First-principles data

Hf<sub>3</sub>Ti<sub>2</sub>Ge<sub>3</sub> (P6<sub>3</sub>/mcm), (0001)-oriented surface
functional: r2SCAN
F adsorption energy (r2SCAN): -3.034 eV

AcSeBr (P2<sub>1</sub>/c)
functional: r2SCAN+rVV10
total magnetic moment per atom: 0.0 μ_B/atom

AgZnAl<sub>2</sub> (R3m), (10-17)-oriented surface
functional: r2SCAN
surface energy per unit area: 0.9 J/m²

Ba<sub>2</sub>ErBiO<sub>6</sub> (C2/m)
functional: HSE06
crystal density: 7.99 g/cc
formation energy with respect to competing phases: -83 meV per atom

Bi<sub>3</sub>ScSe<sub>6</sub> (P2<sub>1</sub>/m)
functional: r2SCAN+rVV10
ΔE<sub>f</sub>: -0.7 eV per atom

Ag16Hg8AuGe7S32 (P1)
functional: r2SCAN
total magnetic moment per atom: 0.0 μ_B/atom

Nd3BiO6 (R-3)
functional: HSE06
remark: 4f levels left out
theoretical energy gap: 3.8 eV

CaPtGe (Pnma), (201)-oriented surface
functional: PBEsol
E<sub>vac</sub> − E<sub>F</sub>: 3.4 eV

BaMg<sub>6</sub>Si<sub>2</sub> (P4/mmm)
functional: r2SCAN
average volume per atom: 23 Å3/atom

CuNb2Te4 (P21/m)
functional: r2SCAN+rVV10
crystal density: 7.40 g/cc
formation energy with respect to competing phases: 16 meV per atom
cohesive energy E<sub>c</sub>: 4.41 eV per atom
DOS at E<sub>F</sub>: 0.42 per eV per atom

BaCu2O2 (I41/amd)
functional: r2SCANh
total magnetic moment per atom: 0.0 μ_B/atom

LiDySe<sub>2</sub> (R-3m), (0001)-oriented surface
functional: r2SCAN+rVV10
remark: may be polar
surface energy per unit area: 1.2 J/m²